Calculated properties

Ti5ZrTe4 in #65
functional: BEEF-vdW
DOS near EF (about ±0.4 eV): 0.858 states/eV per atom
enthalpy of mixing ΔH_mix from the I4/mmm end members Zr3Te2 and Ti3Te2: 16.59 meV/atom

Al3Ru6TaZr2 in #65
functional: mBEEF
DOS near EF (about ±0.4 eV): 0.383 states/eV per atom

Ag2B in #225
functional: r²SCAN+rVV10
DOS near EF (about ±0.4 eV): 0.384 states/eV per atom

PdBaGe3 in #42
functional: HISS
DOS near EF (about ±0.4 eV): 0.282 states/eV per atom

In3Sn2PbSb3 in R3
functional: DFT (LDA)
DOS near EF (about ±0.4 eV): 0.408 states/eV per atom

Cr8VTa3 in #115
functional: DFT (PBEsol)
DOS near EF (about ±0.4 eV): 1.110 states/eV per atom
isotropic shear modulus μ (Hill approximation): 80.69 GPa
Hill Young's modulus EH: 219.1 GPa
elastic stiffness constant C11: 370.8 GPa
elastic stiffness constant C12: 189.8 GPa
elastic stiffness constant C13: 209.7 GPa

Cr2Cu2SrBaAs4 in #21
functional: DFT (PBEsol)
DOS near EF (about ±0.4 eV): 0.474 states/eV per atom
spin polarization near EF: 73.26 %
isotropic shear modulus μ (Hill approximation): 28.98 GPa
Hill Young's modulus EH: 75.48 GPa
largest normal-mode wavenumber at the simulation cell's Brillouin-zone center: 264.9 cm^-1
maximum local spin moment: 2.755 Bohr magnetons

Zn2AgAu2Sr in #12
functional: DFT (LDA)
DOS near EF (about ±0.4 eV): 0.364 states/eV per atom

WGe5C6 in #21
functional: MGGAC
DOS near EF (about ±0.4 eV): 0.324 states/eV per atom

Pd5Sn7 in I4mm, -3% uniaxial strain along [100]
functional: DFT (r2SCAN)
DOS near EF (about ±0.4 eV): 0.347 states/eV per atom
E_strain: 5.808 meV/atom
uniaxial normal stress (compression negative): -2.993 GPa

ZrHf3Si2 in #42
functional: DFT (PBEsol)
DOS near EF (about ±0.4 eV): 0.482 states/eV per atom
largest normal-mode wavenumber at the simulation cell's Brillouin-zone center: 350.8 cm^-1
enthalpy of mixing ΔH_mix from the I4/mcm end members Hf2Si and Zr2Si: 1.758 meV/atom

WTi2C2Si in #156
functional: DFT (r2SCAN)
DOS near EF (about ±0.4 eV): 0.375 states/eV per atom

In2Ni in #225
functional: BLYP
remark: doubtful
DOS near EF (about ±0.4 eV): 0.502 states/eV per atom

Y6N3S2O in #12, constrained to the Sc6N3S2O lattice
functional: DFT (LDA)
DOS near EF (about ±0.4 eV): 0.223 states/eV per atom

RbKF4 in #65
functional: DFT (r2SCAN)
remark: doubtful: the average over energy may be far from the value at the Fermi level itself, and can even change the other way
DOS near EF (about ±0.4 eV): 0.879 states/eV per atom

Ir9Cd2Mg in #44
functional: r²SCAN+rVV10
DOS near EF (about ±0.4 eV): 0.621 states/eV per atom